Calculated properties

DFT (r2SCAN) gives the tetragonal Nb3MoBS4(210) surface [I4/mcm] a WF of 5.5 eV.

hybrid DFT (HSE06) gives triclinic PdAlF6 [P-1] a calculated band gap Eg of 2.9 eV.

DFT (r2SCAN) gives the (331) surface of zinc-blende MnN [F-43m] an E_surf of 1.3 J m-2.

DFT (r2SCAN) predicts that cubic Co4ZnAl3 [Im-3m] has a volume per atom of 11 A^3/atom.

r2SCAN+rVV10 predicts that trigonal Ta3Mo18Tc4S47 [P3] has a heat of formation of -1.0 eV per atom.

DFT (r2SCAN) predicts that tetragonal Ca2Nb3Ge4 [P41212] has a heat of formation of -0.6 eV per atom.

HSEsol predicts that tetragonal Mg3ZnS4 [I-42m] has a calculated Eg^dir of 4.12 eV, a crystal density of 2.56 g/cm^3 and an E_compound − E_competing phases of 56 meV/atom.

DFT (r2SCAN) predicts that the monoclinic HfW7(010) surface [C2/m] has an E_surf of 3.2 J m-2.

r2SCAN, against HSE06's band edges predicts that F incorporated on the O sublattice (FO) in monoclinic Na6MgScAl3SnO12 [C2] has a donor energy level below the bottom of the conduction band of 0.89 eV and an ionization energy of the deepest defect level, measured from the nearer band edge of 0.89 eV.

DFT (r2SCAN) predicts that rhombohedral scandium carbodiimide (Sc2(CN2)3) [R-3c] has a crystal density of 2.35 g/cm^3, an E_compound − E_competing phases of -67 meV/atom and a cohesive energy (E_coh) of 6.28 eV per atom.

DFT (r2SCAN) gives the cubic ThCu4Au(111) surface [F-43m] (remark: on the Au side of (111), C next to Th, H to Cu and Th) an adsorption energy ΔE_ads of CH4 dissociated into neighboring fragments, calculated with r2SCAN of 0.74 eV.

r2SCAN+rVV10 gives orthorhombic Ta2MoBAs [Cmcm] a magnetization M of 0.0 μB per atom.

r2SCAN+U+rVV10 predicts that triclinic Cu2TaO4 [P-1] has a crystal density of 7.84 g/cm^3 and an E_compound − E_competing phases of 77 meV/atom.

r2SCAN+rVV10 predicts that tetragonal Ag2MgGeTe4 [I-42m] has a crystal density of 5.43 g/cm^3, an E_compound − E_competing phases of 37 meV/atom and a cohesive energy (E_coh) of 3.06 eV per atom.

r2SCAN+rVV10 gives TlHf2Se4 [Cmcm] a bulk elastic modulus of 36 GPa.

r2SCAN, against HSE06's band edges predicts that N on S's site in NiAs-type MgS [P63/mmc] has a donor energy level below the bottom of the conduction band of 3.74 eV, a N acceptor ionization energy of 0.98 eV and an ionization energy of the deepest defect level, measured from the nearer band edge of 0.98 eV.

r2SCANh predicts that tetragonal Cu4Mg8Al3GeSe16 [P-42m] has a calculated band gap Eg of 0.8 eV.

r2SCAN+rVV10 gives tetragonal tin telluride (SnTe) [I4/m] a heat of formation of -0.2 eV per atom. Experiment gives SnTe (NaCl structure (B1), Fm-3m) a formation enthalpy of -61.2 kJ/mol (298 K).

DFT (r2SCAN) predicts that monoclinic MgSi2B12 [C2/m] has a magnetization M of 0.0 μB per atom.

r2SCANh predicts that trigonal Ag12Ir11AsS24 [P-3m1] has a calculated fundamental gap including spin–orbit effects of 0.84 eV, a crystal density of 7.47 g/cm^3 and an E_compound − E_competing phases of 31 meV/atom.

r2SCAN+rVV10 predicts that monoclinic Sc5Te4Se4 [C2/m] has a bulk elastic modulus of 39 GPa.

DFT (r2SCAN) predicts that Hg2Ta2O7 [C2/c] has a magnetization M of 0.0 μB per atom.

r2SCAN+rVV10 gives monoclinic KS4 [C2] a magnetization M of 0.0 μB per atom.

HSEsol predicts that triclinic Mg8InTe6Se3 [P1] has a heat of formation of -1.0 eV per atom.

DFT (r2SCAN) gives monoclinic Ti9Ta3Sn3C8Bi3 [Pm] a magnetization M of 0.0 μB per atom.

DFT (r2SCAN) gives InTa8B2Te8 [Cm] a volume per atom of 26 A^3/atom.

DFT (r2SCAN) gives trigonal HgHf2S4 [P-3m1] a shear modulus of 14 GPa and a modulus of elasticity in tension of 35 GPa.

r2SCAN+rVV10 predicts that rhombohedral ZnSn(BO3)2 [R-3] has a heat of formation of -2.3 eV per atom.

DFT (r2SCAN) predicts that the (011) surface of Pd6Ge2Te [Pnma] (remark: on (011), next to Pd) has an activation barrier Ea for H2(ads) dissociation calculated with the r2SCAN functional of 0.39 eV, a DFT-r2SCAN reaction barrier for H2 dissociation starting from the free molecule and clean surface of 0.09 eV, an adsorption energy ΔE_ads of H2 dissociated into neighboring fragments, calculated with r2SCAN of 0.03 eV and an ETS for H2 dissociation in r2SCAN of 0.09 eV.

DFT (r2SCAN) gives the monoclinic Eu2B2O5(21-1) surface [P21/c] (remark: perhaps lowered by a distortion) an E_surf of 0.4 J m-2.

vdW-DF3-opt2 gives WSeS [Pm] an energy per unit area required to peel a layer from the bulk of 22.7 meV/Å².

DFT (r2SCAN) gives AgAsS2 [R-3] a heat of formation of -0.2 eV per atom.